PET-OMAD-S (machine-learned potential) run on ordered Ga0.25Al0.75Sb0.75As0.25 in Pm, no. 6 (remark: without LO-TO splitting) finished: maximum zone-center phonon frequency (no LO-TO splitting) = 344 cm-1
MACE-MPA-0 (machine-learned potential) run on OsSi2 in Fm-3m, no. 225 (remark: without LO-TO splitting) finished: maximum zone-center phonon frequency (no LO-TO splitting) = 287 cm-1
SevenNet-l3i5 (machine-learned potential) run on Al3Ga4P3Sb4 in R3m, no. 160 (remark: without LO-TO splitting) finished: maximum zone-center phonon frequency (no LO-TO splitting) = 391 cm-1
GGA-PBEsol run on Zn3Cu2 in P-3m1, no. 164 (remark: without LO-TO splitting) finished: maximum zone-center phonon frequency (no LO-TO splitting) = 242 cm-1
r2SCAN+D3(BJ) run on bismuthinite (Bi2S3) in Pnma, -0.75% biaxial strain in the (100) plane (remark: without LO-TO splitting) finished: maximum zone-center phonon frequency (no LO-TO splitting) = 307 cm-1
HISS run on B6C in R-3m, no. 166 (remark: without LO-TO splitting) finished: maximum zone-center phonon frequency (no LO-TO splitting) = 1274 cm-1
HSE run on ScZrTaO6 in P42nm, +1.2% biaxial strain in the (001) plane (remark: without LO-TO splitting) finished: maximum zone-center phonon frequency (no LO-TO splitting) = 823 cm-1
GGA-PBEsol run on PbPtZr in F-43m, no. 216 (remark: without LO-TO splitting) finished: maximum zone-center phonon frequency (no LO-TO splitting) = 175 cm-1
rVV10 run on 1T-MnSe2 in P-3m1, no. 164 (remark: without LO-TO splitting) finished: maximum zone-center phonon frequency (no LO-TO splitting) = 271 cm-1
MACE-MPA-0 (machine-learned potential) run on PbGe9 in R3m (remark: without LO-TO splitting) finished: maximum zone-center phonon frequency (no LO-TO splitting) = 263 cm-1
HSE06+D3(BJ) run on Bi3AlSe6 in R3m (remark: without LO-TO splitting) finished: maximum zone-center phonon frequency (no LO-TO splitting) = 316 cm-1
GGA-PBEsol run on Ag2SrBaS2Se in Cm, no. 8 (remark: without LO-TO splitting) finished: maximum zone-center phonon frequency (no LO-TO splitting) = 264 cm-1